Calculated properties

According to r2SCAN, a Zn atom (bonded to 4 O; 3.98 Å from the defect) at an O vacancy holding one H (charge -1; as H on metal; the missing O was bonded to 2 Ga and 1 Zn; nearest metals Ga at 1.8 Å, Ga at 1.9 Å, Zn at 2.4 Å, Zn at 3.1 Å and Zn at 3.3 Å) in low-density amorphous structure of InGaZnO4 at 5.24 grams per cubic centimetre (remark: not checked against measurements; a learned potential made the glass; metals trap two of the electrons, and in HSE06 such forms are almost never as stable as charge +1; without the cell's charged background, about 0.2 eV higher per unit of positive charge; with the core hole its sign may differ) has an initial-state Zn 1s core-level shift (CLS) from the mean Zn binding energy in the defect-free film of -0.32 eV and a Zn 1s binding energy shift in the initial-state approximation, relative to the same atom without the defect of 0.03 eV.

According to CCSD(T)//ωB97X-D3(BJ), the gas-phase dissociative electron attachment e⁻ + RuF2(CO) → RuF(CO) + F⁻ (remark: not checked against measurements) has a 0 K thermochemical limit for the reaction of 0.87 eV.

According to harmonic transition-state theory on RPBE//rev-vdW-DF2, the reaction MoH2Cp2* + O* → MoH2(cyclo[CCHCHCHCH])(Cp)* + OH* on Mo(110) has a log10 k_b (s⁻¹ per site, unit coverages) at 300 °C of 1.1.

At the rev-vdW-DF2 level, the reaction Rh(acac)(cod)(g) + 11 NH3(g) → Rh(s) + 11 HCN(g) + 2 CO(g) + 41/2 H2(g) (acac: acetylacetonate, cod: 1,5-cyclooctadiene) (remark: this method missed its lab check, putting depositions too far uphill) shows an electronic energy of reaction of 27.28 eV, a Gibbs reaction energy at 200 °C, all gases at 1 bar each of 8.31 eV, a Gibbs reaction energy at 300 °C, all gases at 1 bar each of 5.37 eV and a Gibbs reaction energy at 400 °C, all gases at 1 bar each of 2.38 eV.

According to RPA+rSE@PBEsol//r2SCAN+rVV10, GaMe3 adsorbed on hydroxylated monoclinic ZrO2(-111), with 4.5 bridging OH per nm² (associative (non-dissociative) adsorption at 0.75 nm⁻²) (remark: not checked against measurements; a bond of the surface opens) has an adsorbate binding energy E_b (more negative = stronger binding) of -1.27 eV.

According to r2SCAN+rVV10, the etch step (*NH)3SiF + HF(g) + H2O(g) → (*NH)2SiF2 + *NH2 + H2O(g) (HF breaking the Si-N back bond, with H2O as the proton's relay; NH in place of three of the site's O neighbours) on hydroxylated α-cristobalite SiO2(101) with 4.9 single silanols per nm² (A = 1.63 nm² per surface cell) (remark: this method missed its lab check on barriers; a lower path may exist) has an intrinsic activation energy (relative to the adsorbed reactant) of 1.22 eV, a saddle-point energy relative to the separated reactants of -0.11 eV and a barrier for the reverse step, starting from an intermediate of 1.13 eV.

According to r2SCAN-D4//ωB97X-D3(BJ), the gas-phase dissociative ionization e⁻ + GeH3(tBu) → GeH2(tBu)⁺ + H + 2 e⁻ (remark: not checked against measurements) has a 0 K thermochemical limit for the reaction of 10.51 eV.

At the r2SCAN molecular dynamics level, one impact of a neutral 35 eV Ar atom on bare (-111)-oriented monoclinic HfO2 surface (incident along the normal, aimed at a point 0.1 Å from the highest atom, which is O, on a line that passes 0.10 Å from O at the top and 1.82 Å from Hf 0.9 Å below the top, slab at 0 K, depths below the host's highest atom, negative above it) (remark: one trajectory, not a mean) shows a PE gain (t = 289.2 fs) of 13.83 eV.

According to rev-vdW-DF2//r2SCAN+rVV10, the reaction Al* + 3 F* + 2 SiH4(g) → Al vacancy + AlH2F(g) + 2 SiH3F(g) at a top Al atom (originally bonded to 3 O and 3 F) on fluorinated α-Al2O3(0001), θ(F) = 15.3 nm⁻² (A = 1.37 nm² per surface cell) (remark: r2SCAN+rVV10 missed its lab check on which materials etch) has a total reaction energy per atom removed of 5.09 eV.

At the PBEsol on HSE06 geometries level, the (Au_Si–Al_Si) defect complex in diamond cubic Si (charge +1, spin 1/2, about Cs symmetry, nucleus: Si with 4 Si at 2.35 to 2.36 Å, 3.74 Å from the atom with the most spin, mean of 2 alike) shows a site spin magnetisation (Voronoi-cell integration) of 0.026 electrons.

At the a collision-limit estimate on ωB97M(2)//PBE0-D3(BJ) level, the gas-phase reaction BH2(SMe) → BH2 + SMe (remark: not checked against measurements) shows a log10 of the upper limit to the high-pressure-limit rate constant (s⁻¹) at 200 °C of -33.6, a log10 of the upper limit to the high-pressure-limit rate constant (s⁻¹) at 300 °C of -24.5 and a log10 of the upper limit to the high-pressure-limit rate constant (s⁻¹) at 400 °C of -18.2.

According to RPBE on rescaled r2SCAN geometries, a free-standing 1.65 nm diameter [100] nanowire of WSi2 (I4/mmm) (51 atoms per repeat, as W17Si34) (remark: functionals differ widely on its moments) has a g(E_F), electronic density of states per atom at the Fermi level of 0.602 states/(eV atom).

At the transition-state theory on optB88-vdW//r2SCAN+rVV10 level, the reaction Ti(NMe2)4 → C8H23N4Ti* + H* (by C-H scission; Ti(NMe2)4 = tetrakis(dimethylamido)titanium) at a full inhibitor layer of aniline (bound by aniline → C6H6N* + ½ H2; 1.9 per nm²) on pristine Ru(0001) (10 Pa gas pressure, 1.57 nm² cell) (remark: not checked against measurements; with estimated vibrations) shows an E_a(from adsorbed state, 250 °C) in the Arrhenius rate law of 0.63 eV, a common logarithm of the forward reaction rate coefficient (per second, from the adsorbed state) at 250 °C of 2.1, a log10 of the reverse rate constant in s⁻¹ at 250 °C of 6.5 and a log10 of the reactive sticking coefficient at 250 °C of -7.2.

At the r2SCAN+rVV10 on rescaled rev-vdW-DF2 geometries level, a substitutional Ni impurity at a lattice site 2.3 Å beneath the (111) surface of Pd (remark: the same calculation in rev-vdW-DF2 missed its lab check on pure metals; magnetic, but relaxed without spin) shows a substitution energy relative to bulk Pd and ferromagnetic bulk Ni of 0.23 eV.

At the binary-encounter-Bethe (BEB) theory on Hartree-Fock orbitals with an ωB97M-V threshold level, gaseous TiCl(NH2)3 (name: triamidochlorotitanium) (remark: not checked against measurements; Hartree-Fock's electronic state may differ from DFT's) shows a peak value of the total electron ionisation cross-section Q_ion of 14.1 Å² and an electron energy at the ionization cross section maximum of 77 eV.

At the transition-state theory on r2SCAN+rVV10 level, (2,4-dimethylpentadienyl)(ethylcyclopentadienyl)ruthenium adsorbed on pristine Cu(111) (slab cell with a surface area of 0.88 nm²) (remark: crowded by its periodic images) shows an Arrhenius activation energy E_a,des for desorption of the intact molecule, T = 250 °C of 1.10 eV, a base-10 logarithm of the Arrhenius A factor for non-dissociative desorption in s⁻¹ at 250 °C of 17.4, a lg(k_des/s⁻¹), molecular desorption, T = 150 °C of 4.2, a lg(k_des/s⁻¹), molecular desorption, T = 250 °C of 6.8, a lg(k_des/s⁻¹), molecular desorption, T = 350 °C of 8.4 and a lg(k_des/s⁻¹), molecular desorption, T = 450 °C of 9.6.